Calculated properties

With HSE06-D3(BJ)//r2SCAN+rVV10, we obtain for the reaction Zr(acnac)* + F* + Hacnac(g) → Zr(acnac)2* + HF(g) (acnac = 4-iminopent-2-en-2-olate) at a top Zr atom (originally bonded to 6 F; already out on the surface, 6.4 Å from its lattice site) on fluorinated m-ZrO2(-111) with 18.0 F/nm² (reconstructed surface, 1.33 nm² cell) (remark: not checked against measurements; includes a rearrangement of the surface; the surface has many rebuilt forms, and lower ones may exist; the surface is metastable, as it has a lower form) a ΔE_uptake of the ligand of -0.68 eV.
With RPBE//r2SCAN+rVV10, we obtain for the reaction ZrI2* + F* + SiI4(g) → ZrI3* + SiFI3(g) at the added Zr atom (originally bonded to 6 F) on β-phase ZrF4(100) with a single added ZrF4 unit (cell area 1.54 nm²) (remark: not checked against measurements) a ΔE_uptake of the ligand of 0.07 eV.
Calculations on the reaction ZrBr* + F* + SiBr4(g) → ZrBr2* + SiFBr3(g) at a top Zr atom (originally bonded to 6 F) on amorphous ZrF4 model (cell area 1.39 nm²) with ωB97M-V//r2SCAN+rVV10 (remark: not checked against measurements; one site of one small amorphous model) yield a ΔE_uptake of the ligand of 0.14 eV.
Calculations on the reaction Hf(C2H5)* + F* + C2H6(g) → Hf(C2H5)2* + HF(g) at a top Hf atom (originally bonded to 6 F) on amorphous HfOF2 model (cell area 1.39 nm²) with rev-vdW-DF2//r2SCAN+rVV10 (remark: not checked against measurements; a state may be metastable; one site of one small amorphous model) yield a ΔE_uptake of the ligand of 2.30 eV.